PBE0 run on LaBiFe2O6 in R3, Pb substituting for Fe (site 2 of 2), 1 in 6 finished: calculated energy gap between occupied and unoccupied states = 1.839 eV, net spin magnetisation per cell = 4 μ_B, largest on-site spin moment = 4.132 μ_B
HSE06@PBE run on InGaSeTe in P3m1, neutral Se vacancy (next to 3 Ga), 32-atom cell (remark: doubtful: the step to a band edge, which was taken from another method's bands, may not hold here) finished: calculated energy gap between occupied and unoccupied states = 0.120 eV
hybrid DFT (HSE06) run on InAlN2 in Cm, C substituting for N (site 2 of 6), 1 in 18 finished: calculated energy gap between occupied and unoccupied states = 1.006 eV, net spin magnetisation per cell = 1 μ_B, largest on-site spin moment = 0.414 μ_B
DFT (r2SCAN) run on Hg3Zn2CdS3Se3 in P31m, neutral mercury-on-selenium antisite (Hg(Se)), periodic cell with 36 atoms finished: calculated energy gap between occupied and unoccupied states = 0.144 eV
r2SCAN+rVV10 run on Sn2PtSe6 in P-3m1, Hf substituting for Sn, 1 in 8 finished: calculated energy gap between occupied and unoccupied states = 0.000 eV
GFN1-xTB (tight binding) run on GeSi11 in P-4m2, Al substituting for Si (site 3 of 6), 4.55% Al finished: calculated energy gap between occupied and unoccupied states = 0.000 eV
DFT-PBEsol run on In2GaAlP4 in P3m1, Sn substituting for Al, 1 in 4 finished: calculated energy gap between occupied and unoccupied states = 0.000 eV
HSE06@PBE run on NaAuF4 in I4/mcm finished: calculated energy gap between occupied and unoccupied states = 4.121 eV
r2SCAN+rVV10 run on NbOCl3 in P-421m, nitrogen-on-oxygen substitution (N(O)), 25% N-doped finished: calculated energy gap between occupied and unoccupied states = 0.000 eV
revTPSS run on Ge5Si9 in Imm2, phosphorus-on-silicon substitution (P(Si)) (site 5 of 9), 5.56% P-doped finished: calculated energy gap between occupied and unoccupied states = 0.000 eV
DFT (r2SCAN) run on 2H-InAs, neutral interstitial argon atom (Ar(i)), periodic cell with 36 atoms finished: calculated energy gap between occupied and unoccupied states = 0.138 eV
PBE0 run on Tl3AsSe3 in R3m, neutral selenium-on-arsenic antisite (Se(As)), periodic cell with 28 atoms finished: calculated energy gap between occupied and unoccupied states = 1.103 eV, largest on-site spin moment = 0.123 μ_B
PBE0+D3(BJ)-ATM run on SnGe2O6 in C2/c, vanadium-on-tin substitution, 1 in every 4 substituted finished: calculated energy gap between occupied and unoccupied states = 3.778 eV, net spin magnetisation per cell = 1 μ_B, largest on-site spin moment = 0.751 μ_B
PBE+D3(BJ) run on InGa3Se2S2 in P3m1, Fe substituting for Ga (next to 1 In and 3 Se), 1 in 12 (remark: doubtful: the moment doesn't fit the electron count, so bands are partly filled on this k-mesh) finished: calculated energy gap between occupied and unoccupied states = 0.000 eV, calculated maximum bandgap in the neighbourhood of the Fermi energy = 0.288 eV
PBE+D3(BJ) run on BiSbSe3 in R3m finished: calculated energy gap between occupied and unoccupied states = 0.057 eV
PBE+D3(BJ) run on Sn2GeSe6 in C2/m, neutral interstitial fluorine atom (F(i)), periodic cell with 27 atoms finished: calculated energy gap between occupied and unoccupied states = 0.000 eV
DFT (LDA) run on SnSb2Te4 in R-3m, bromine-on-tellurium substitution (Br(Te)) (6-fold site), 1 in every 16 substituted finished: calculated energy gap between occupied and unoccupied states = 0.000 eV
hybrid DFT (HSE06) run on K5CuSb2 in R-3m, germanium-on-antimony substitution (Ge(Sb)), biaxially strained by +1.2% in the ordered crystal's own (0001) plane, 1 out of 8 finished: calculated energy gap between occupied and unoccupied states = 0.605 eV, net spin magnetisation per cell = 1 μ_B, largest on-site spin moment = 0.220 μ_B
hybrid DFT (HSE06) run on In3GaSe3S in P3m1, C substituting for Ga, 1 in 4 (remark: doubtful: the step to a band edge, which was taken from another method's bands, may not hold here) finished: calculated energy gap between occupied and unoccupied states = 0.000 eV
DFT (r2SCAN) run on AgBiAsI in R3m, neutral arsenic vacancy (V(As)), periodic cell with 28 atoms finished: calculated energy gap between occupied and unoccupied states = 0.000 eV
PBE+D3(BJ) run on ordered Hf0.6Zr0.4Se2 in P-3m1, neutral zirconium vacancy (V(Zr)), periodic cell with 45 atoms (remark: doubtful: the moment doesn't fit the electron count, so bands are partly filled on this k-mesh) finished: calculated energy gap between occupied and unoccupied states = 0.000 eV
PBE0 run on K2SbNbO6 in Amm2, nitrogen-on-oxygen substitution (N(O)) (next to 2 Nb), 16.7% N-doped (remark: doubtful: the k-mesh, or the interpolation on it, may be too coarse) finished: calculated energy gap between occupied and unoccupied states = 0.000 eV
DFT-PBEsol run on ordered In0.75Al0.25Sb in P3m1, neutral antimony-on-indium antisite (Sb(In)) (site 3 of 3), periodic cell with 32 atoms finished: calculated energy gap between occupied and unoccupied states = 0.000 eV
hybrid DFT (HSE06) run on In2GaN3 in C2/m, neutral gallium vacancy (V(Ga)), +2.25% equibiaxial strain in (10-10) ∥ cubic {211}, supercell size: 24 atoms finished: calculated energy gap between occupied and unoccupied states = 0.000 eV, net spin magnetisation per cell = 2.999 μ_B, largest on-site spin moment = 0.387 μ_B
PBE+D3(BJ) run on chalcopyrite AgInSe2 in I-42d, neutral indium vacancy (V(In)), periodic cell with 32 atoms finished: calculated energy gap between occupied and unoccupied states = 0.000 eV
DFT (LDA) run on ZrO2 in P42/nmc, antimony-on-zirconium substitution (Sb(Zr)), 1 in every 8 substituted finished: calculated energy gap between occupied and unoccupied states = 0.150 eV
DFT-PBE run on K2MnPI in Ima2, neutral interstitial potassium (K(i)), periodic cell with 30 atoms (remark: not the ground state) finished: calculated energy gap between occupied and unoccupied states = 0.182 eV, calculated maximum bandgap in the neighbourhood of the Fermi energy = 0.201 eV
HSEsol run on ecandrewsite (ZnTiO3), neutral oxygen vacancy (V(O)), periodic cell with 40 atoms finished: calculated energy gap between occupied and unoccupied states = 2.250 eV
optB88-vdW run on In6PAs5 in P3m1, Sb substituting for As (site 2 of 5), 1 in 20 finished: calculated energy gap between occupied and unoccupied states = 0.000 eV
hybrid DFT (HSE06) run on GeSi5 in P3m1, neutral germanium vacancy (V(Ge)), periodic cell with 24 atoms (remark: doubtful: the step to a band edge, which was taken from another method's bands, may not hold here) finished: calculated energy gap between occupied and unoccupied states = 0.000 eV
B3LYP run on HfTi2VO8 in P2, lanthanum-on-hafnium substitution (La(Hf)), 1 in every 4 substituted finished: calculated energy gap between occupied and unoccupied states = 0.964 eV, net spin magnetisation per cell = 3 μ_B, largest on-site spin moment = 0.747 μ_B
DFT (r2SCAN) run on ReSTe in I-4m2, neutral Te vacancy, 24-atom cell finished: calculated energy gap between occupied and unoccupied states = 0.000 eV